DFT results

LAK on r2SCAN geometries predicts that an O atom (bonded to 1 In and 2 Ga; 2.85 Å from the defect) at interstitial H (charge +1; as a hydroxyl; nearest metals Ga at 2.4 Å, Ga at 2.5 Å, Ga at 2.9 Å, Ga at 2.9 Å and In at 3.4 Å) in amorphous 2:3:1 indium-gallium-zinc oxide (remark: such values missed their lab check; a learned potential made the glass) has a ¹⁷O QCC (C_Q) of 5.71 MHz. r²SCAN gives an O atom (bonded to 3 In; 3.45 Å from the defect) at interstitial H (charge -1; as a hydroxyl; nearest metals Ga at 2.3 Å, Zn at 2.6 Å, In at 2.7 Å, Ga at 2.8 Å and In at 2.8 Å) in amorphous 3:1:2 indium-gallium-zinc oxide (remark: such values missed their lab check; a learned potential made the glass; it may ionize in a larger cell; metals trap two of the electrons, and in HSE06 such forms are almost never as stable as charge +1) a ¹⁷O QCC (C_Q) of 3.76 MHz and an asymmetry ηQ of the quadrupole coupling tensor of 0.30.